At the PBEsol on rescaled r²SCAN geometries level, a free-standing 1.13 nm thick (110) film of copper dialuminide (space group I4/mcm, #140) ([1-1-1] transport at 300 K, 11 atomic layers, two Al-terminated surfaces with an as-cut outer Al–Cu interlayer distance of 0.77 Å) (remark: not checked against measurements) shows a width-normalised Sharvin conductance GSh/W of 13.2 G₀/nm, a ballistic conductance per unit cross-sectional area of 0.900 ×10¹⁵ S/m², a ballistic conductance per unit area relative to bulk of 0.916 and a conductivity ratio σ/σ_bulk assuming equal, constant relaxation times of 0.807.

At the DFT (r2SCAN) level, a free-standing 0.46 nm thick (111) film of wolfram (space group Im-3m, #229) (thickness 5 ML, temperature 300 K, current direction [10-1]) (remark: not checked against measurements; very sensitive to the Fermi level) shows a width-normalised Sharvin conductance GSh/W of 2.08 G₀/nm, a ballistic conductance per unit cross-sectional area of 0.352 ×10¹⁵ S/m², a ballistic conductance per unit area relative to bulk of 0.444 and a conductivity ratio σ/σ_bulk assuming equal, constant relaxation times of 0.182.

At the PBEsol on rescaled r²SCAN geometries level, a free-standing 0.32 nm thick (001) film of rhodium monosilicide (space group Pnma, #62) ([100] transport at 300 K, 4 atomic layers, two Si-terminated surfaces with an as-cut outer Si–Rh interlayer distance of 0.93 Å) (remark: not checked against measurements; the relaxation wasn't fully converged; functionals differ widely on its moments) shows a width-normalised Sharvin conductance GSh/W of 5.07 G₀/nm, a ballistic conductance per unit cross-sectional area of 1.24 ×10¹⁵ S/m², a ballistic conductance per unit area relative to bulk of 10.4 and a conductivity ratio σ/σ_bulk assuming equal, constant relaxation times of 15.1.

According to PBEsol on rescaled r²SCAN geometries, a free-standing 0.41 nm thick (11-20) film of osmium (space group P6₃/mmc, #194) (thickness 3 ML, temperature 300 K, current direction [1-100]) (remark: not checked against measurements; functionals differ widely on its moments) has a width-normalised Sharvin conductance GSh/W of 5.50 G₀/nm, a ballistic conductance per unit cross-sectional area of 1.04 ×10¹⁵ S/m², a ballistic conductance per unit area relative to bulk of 0.916 and a conductivity ratio σ/σ_bulk assuming equal, constant relaxation times of 0.385.

At the DFT (r2SCAN) level, a free-standing 0.69 nm thick (111) film of Al (space group Fm-3m) (3 atomic layers, with 7.3 F atoms/nm² adsorbed in an ordered layer on the top face, 300 K, current along [1-21]) (remark: not checked against measurements; partly reconstructed from the ideal cut) shows a width-normalised Sharvin conductance GSh/W of 13.2 G₀/nm, a ballistic conductance per unit cross-sectional area of 1.48 ×10¹⁵ S/m², a ballistic conductance per unit area relative to bulk of 1.04, a conductivity ratio σ/σ_bulk assuming equal, constant relaxation times of 0.912 and a ballistic conductance normalized to the clean-film value in the same crystallographic direction of 1.21.

At the RPBE on rescaled r²SCAN geometries level, a free-standing 0.52 nm thick (100) film of TaAs (space group I41md) (3 atomic layers, 300 K, current along [001]) (remark: not checked against measurements) shows a width-normalised Sharvin conductance GSh/W of 1.28 G₀/nm, a ballistic conductance per unit cross-sectional area of 0.191 ×10¹⁵ S/m², a ballistic conductance per unit area relative to bulk of 9.97 and a conductivity ratio σ/σ_bulk assuming equal, constant relaxation times of 7.69.

At the RPBE on rescaled r²SCAN geometries level, a free-standing 1.05 nm thick (110) film of ruthenium monoaluminide (space group Pm-3m, #221) (slab of 5 atomic layers, ordered F adlayer (7.9 atoms/nm²) on the top surface, 300 K, transport along [001]) (remark: not checked against measurements; functionals differ widely on its moments) shows a ballistic conductance per unit width for a Fermi level shift of -0.2 eV of 16.9 G₀/nm, a ballistic conductance per unit width for a Fermi level shift of -0.1 eV of 15.7 G₀/nm, a ballistic conductance per unit width for a Fermi level shift of +0.1 eV of 12.9 G₀/nm and a ballistic conductance per unit width for a Fermi level shift of +0.2 eV of 12.3 G₀/nm.

At the PBEsol on rescaled r²SCAN geometries level, a free-standing 4.95 nm thick (111) film of copper (space group Fm-3m, #225) (thickness 24 ML, temperature 300 K, current direction [1-21]) (remark: not checked against measurements) shows a ballistic conductance per unit width for a Fermi level shift of -0.2 eV of 68.3 G₀/nm, a ballistic conductance per unit width for a Fermi level shift of -0.1 eV of 68.6 G₀/nm, a ballistic conductance per unit width for a Fermi level shift of +0.1 eV of 69.4 G₀/nm and a ballistic conductance per unit width for a Fermi level shift of +0.2 eV of 69.4 G₀/nm.

According to PBEsol on rescaled r²SCAN geometries, a free-standing 0.19 nm thick (100) film of Mo₃Al (space group Pm-3n, #223) (1 atomic layer, both faces Al/Mo-terminated, 300 K, current along the less conductive in-plane <100> axis) (remark: not checked against measurements; functionals differ widely on its moments; very sensitive to the Fermi level) has a ballistic conductance per unit width for a Fermi level shift of -0.2 eV of 1.89 G₀/nm, a ballistic conductance per unit width for a Fermi level shift of -0.1 eV of 1.84 G₀/nm, a ballistic conductance per unit width for a Fermi level shift of +0.1 eV of 4.85 G₀/nm and a ballistic conductance per unit width for a Fermi level shift of +0.2 eV of 5.13 G₀/nm.

At the r²SCAN on rescaled PBEsol geometries level, a free-standing 1 nm thick (110) film of cobalt monoaluminide (space group Pm-3m, #221) (thickness 5 ML, temperature 300 K, current direction [1-10]) (remark: not checked against measurements) shows a width-normalised Sharvin conductance GSh/W of 6.59 G₀/nm, a ballistic conductance per unit cross-sectional area of 0.512 ×10¹⁵ S/m², a ballistic conductance per unit area relative to bulk of 1.35 and a conductivity ratio σ/σ_bulk assuming equal, constant relaxation times of 1.03.

At the RPBE on rescaled r²SCAN geometries level, a free-standing 3.07 nm thick (111) film of cobalt disilicide (space group Fm-3m, #225) (30-atomic-layer slab, both surfaces Si-terminated, unrelaxed spacing of 0.77 Å to the subsurface Co layer, ordered O adlayer (8.2 atoms/nm²) on the top surface, T = 300 K, transport along [10-1]) (remark: not checked against measurements) shows a ballistic conductance per unit width for a Fermi level shift of -0.2 eV of 32.3 G₀/nm, a ballistic conductance per unit width for a Fermi level shift of -0.1 eV of 30.9 G₀/nm, a ballistic conductance per unit width for a Fermi level shift of +0.1 eV of 27.6 G₀/nm and a ballistic conductance per unit width for a Fermi level shift of +0.2 eV of 25.7 G₀/nm.

According to RPBE on rescaled r²SCAN geometries, a free-standing 0.66 nm thick (111) film of elemental rhodium (space group Fm-3m, #225) (slab of 3 atomic layers, ordered O adlayer (8 atoms/nm²) on the top surface, 300 K, transport along [1-21]) (remark: not checked against measurements; functionals differ widely on its moments) has a width-normalised Sharvin conductance GSh/W of 12.4 G₀/nm, a ballistic conductance per unit cross-sectional area of 1.44 ×10¹⁵ S/m², a ballistic conductance per unit area relative to bulk of 0.640, a conductivity ratio σ/σ_bulk assuming equal, constant relaxation times of 0.362, a majority-spin ballistic conductance fraction G_maj/(G_maj + G_min) of 52 % and a ballistic conductance normalized to the clean-film value in the same crystallographic direction of 0.730.